According to LDA, neutral Fe$_{\mathrm{Tl}}$ in Tl$_{2}$Fe$_{3}$S$_{4}$ (C2/m) (36-site supercell) has an electronic density of states near the Fermi level (within about 0.4 eV) of 1.055 states/eV per atom, a near-E$_{F}$ spin polarization of -14.68 %, a total magnetic moment per cell of 32.53 Bohr magnetons and a maximum local spin moment of 2.843 Bohr magnetons. According to r2SCAN, Y$_{3}$Au$_{2}$Ga(110) (P4/mmm) (7.5 Å thick layer) has an electronic density of states near the Fermi level (within about 0.2 eV) of 0.871 states/eV per atom. According to HSE12s, NiCu$_{2}$(10$\bar{1}$0) (P$\bar{3}$m1) (10.8 Å thick layer) has a computed band gap of 0.0 eV. At the HSE06+D3(BJ) level, neutral H$_{\mathrm{i}}$ in ordered GaSe$_{0.75}$S$_{0.25}$ (Pmn2$_{1}$) (32-atom supercell, elemental reference states) (remark: doubtful: it includes the strain energy of another functional's geometry) shows a defect formation energy of 1.8 eV. At the HSE06 level, InAu$_{2}$SbBi$_{2}$(11$\bar{2}$0) (R3m) (4.7 Å thick layer) shows a computed band gap of 0.2 eV. According to PBEsol, the (11-20) surface of Hf2ZrTiN4 (P3m1) (6.2 Å film) has a surface energy γ of 2.8 J/m². At the PBEsol level, Rb$_{2}$Mo$_{3}$As$_{3}$ (P$\bar{6}$m2) shows an electronic density of states near the Fermi level (within about 0.4 eV) of 0.540 states/eV per atom. At the r2SCAN level, As$_{\mathrm{Si}}$ (6-fold site) in Zr$_{10}$Si$_{7}$ (P$\bar{3}$1m) (1-in-21 replacement) shows an electronic density of states near the Fermi level (within about 0.4 eV) of 0.541 states/eV per atom. According to PBEsol, neutral Ti$_{\mathrm{Ni}}$ in TiNiAl$_{2}$ (P4/mmm) (32-atom supercell, elemental reference states) has a defect formation energy of 2.1 eV. At the BEEF-vdW level, AuInBi (R$\bar{3}$m) shows an electronic density of states near the Fermi level (within about 0.2 eV) of 0.379 states/eV per atom. According to PBEsol+SOC, a neutral Ta-on-Al antisite in AlTiTaO6 (P42nm) (36-atom cell) has a total magnetic moment per cell of 0.000 Bohr magnetons and a maximum local spin moment of 0.001 Bohr magnetons. At the PBEsol level, neutral Va$_{\mathrm{N}}$ (next to 4 Al) in InAl$_{5}$N$_{3}$As$_{3}$ (Cm) (36-atom supercell, elemental reference states) shows a defect formation energy of 2.4 eV. According to r2SCAN, CaNiO$_{3}$ (R$\bar{3}$c) has a cell parameter a of 5.300 Å, a c of 12.38 Å, a ρ of 4.854 g/cm^3, an average nearest-neighbor distance of 1.961 Å and a smallest interatomic separation of 1.885 Å. According to r2SCAN-L, Pb$_{\mathrm{Ag}}$ in Y$_{3}$Ag$_{2}$Al (P4/mmm) (1-in-8 replacement) has an electronic density of states near the Fermi level (within about 0.4 eV) of 0.729 states/eV per atom. At the HSE06 level, neutral Va$_{\mathrm{Al}}$ in Ti$_{3}$Nb$_{2}$Al$_{2}$C$_{3}$ (R$\bar{3}$m) (40-site supercell) shows an electronic density of states near the Fermi level (within about 0.4 eV) of 0.308 states/eV per atom. At the r2SCAN level, a (101) thin film of LaPd$_{4}$In$_{2}$ (around 9 Å in thickness, indices relative to the ordered structure's axes, outermost In exchanged for Ga) shows a computed band gap of 0.0 eV. At the PBEsol level, Te substituting for S (next to 1 Cd and 3 Hg) in MgCdHg6S8 (P-42m) (1 in 16) shows a computed energy of the lowest unoccupied state relative to the highest occupied state of 0.000 eV. According to PBEsol, La₂FeSnO₆ (lanthanum iron tin oxide) (R-3) (remark: not the ground state) has a computed largest gap near E$_{F}$ of 0.655 eV and a computed energy of the lowest unoccupied state relative to the highest occupied state of 0.087 eV. At the r2SCAN level, a sheet of Hf3Ti2S4Se6 shows an ionization potential (IP) of 6.0 eV. According to r2SCAN, In$_{\mathrm{Sc}}$ (site 1 of 3) in Y$_{3}$Sc$_{5}$S$_{8}$ (R$\bar{3}$m) (1-in-10 replacement) has an electronic density of states near the Fermi level (within about 0.4 eV) of 0.464 states/eV per atom. At the B1WC level, a neutral Zn-on-Cd antisite (site 1 of 3) in Cd3ZnSe3Te (Pm) (32-atom cell) shows a computed largest gap near E$_{F}$ of 1.401 eV and a computed energy of the lowest unoccupied state relative to the highest occupied state of 1.401 eV. At the r2SCAN level, Co2AgAl4 (R3m) shows an electronic density of states near the Fermi level (within about 0.4 eV) of 0.452 states/eV per atom, a near-E$_{F}$ spin polarization of -29.99 % and a maximum local spin moment of 1.557 Bohr magnetons. At the PBEsol level, Fe$_{5}$CoNi$_{4}$ (P4/m) shows a bulk modulus B of 200 GPa. According to HSE06, Cu$_{\mathrm{Cd}}$ (site 3 of 4) in Cd$_{4}$Zn$_{2}$Se$_{3}$Te$_{3}$ (P3m1) (1-in-12 replacement) has a computed largest gap near E$_{F}$ of 1.001 eV and a computed energy of the lowest unoccupied state relative to the highest occupied state of 0.000 eV. According to r2SCAN, Ti$_{3}$Ga (Pm$\bar{3}$n) has a cell parameter a of 5.055 Å. At the OFR2 level, HfTaNbC$_{3}$ (P3m1) shows an electronic density of states near the Fermi level (within about 0.4 eV) of 0.412 states/eV per atom. At the HSE06 level, Ir3Ni (Pmmm) shows a computed band gap of 0.0 eV. According to r2SCAN, VMoN(100) (P4/nmm) (7.2 Å thick layer) (remark: doubtful) has a surface energy γ of 2.7 J/m². According to LDA, ordered In$_{0.5}$Ga$_{0.5}$Sb(110) (Pmc2$_{1}$) (11.6 Å thick layer) has an E$_{vac}$ − E$_{CBM}$ of 4.2 eV. At the vdW-DF-C09 level, neutral Va$_{\mathrm{Ba}}$ (site 2 of 3) in Ba$_{3}$Mn$_{2}$CoO$_{9}$ (R3m) (30-site supercell) (remark: doubtful: the smearing may have much effect on the result) shows a near-E$_{F}$ spin polarization of -26.52 % and a total magnetic moment per cell of 3.005 Bohr magnetons. According to r2SCAN, neutral Pt$_{\mathrm{Cu}}$ (site 1 of 3) in PtPd$_{4}$Cu$_{3}$ (Pmma) (32-site supercell) has an average nearest-neighbor outward relaxation at the defect site of 0.024 Å and a largest displacement magnitude among host-lattice atoms of 0.049 Å. At the PBEsol level, Sn$_{\mathrm{Sb}}$ (next to 2 Se and 4 Te) in Ge$_{2}$Sb$_{2}$SeTe$_{4}$ (Cm) (1-in-8 replacement) shows a computed energy of the lowest unoccupied state relative to the highest occupied state of 0.000 eV.